First-principles data

Within GGA-PBEsol, hafnium copper antimonide (Hf5CuSb3) (P6_3/mcm) (r2SCAN lattice parameters and atomic positions) is found to have a G/A (ballistic) across (0001) of 0.482 ×10¹⁵ S/m², a G/A (ballistic) across (10-10) of 0.229 ×10¹⁵ S/m², a G/A (ballistic) across (11-20) of 0.235 ×10¹⁵ S/m² and a G/A (ballistic) across (10-11) of 0.413 ×10¹⁵ S/m².

NH3 adsorbed on Ru(0001) precovered with 1.3 dmbd per nm² (1.59 nm² cell, dmbd: 2,3-dimethylbutadiene) was studied in RPBE//rev-vdW-DF2 (remark: the same calculation in rev-vdW-DF2 missed its lab check on clean surfaces; the clean surface's cell may differ in width), where its adsorption energy difference from the bare surface (positive if weaker) equals 0.16 eV.

The reaction [C4H11NSi]H* + RuO4 → [C4H11NSi]ORuO2(OH)* at a full inhibitor layer of bis(dimethylamino)dimethylsilane (bound by SiMe2(NMe2)2 + H* → SiC4H12N* + C2H7N; 0.7 per nm²) on methylated amorphous SiO2 (a model of SiOCH), with 2.8 Si-CH3 and 1.4 OH per nm² (1.45 nm² cell, gas at 10 Pa) was studied in transition-state theory on optB88-vdW//r2SCAN+rVV10 (remark: not checked against measurements; one patch of a glass that a learned potential made; the product can fall back, so it assumes a further step that takes 1 s; the slab may have a lower form; with estimated vibrations), where its base-10 logarithm of the per-site net rate in s⁻¹ at 150 °C, assuming no competing reactions equals 1.5, its base-10 logarithm of the per-site net rate in s⁻¹ at 250 °C, assuming no competing reactions equals -1.2 and its base-10 logarithm of the per-site net rate in s⁻¹ at 350 °C, assuming no competing reactions equals -3.1.

Within r2SCAN+rVV10, a free-standing (110) film of 7 cation layers cut from tetragonal (P42/nmc) ZrO2 (indexed on a 3.6 × 3.6 × 5.2 Å cell, bare) (remark: not checked against measurements; it may have no barrier to the lower form; only metastable) is found to have a surface stress σ_s parallel to the 5.08 Å side of the cell (+ tensile, − compressive) of 4.13 N/m, a tension-positive surface stress at right angles to the cell's 5.08 Å side of 7.39 N/m and a magnitude of the surface stress f_xy (x along the 5.08 Å cell edge) of 6.00 N/m.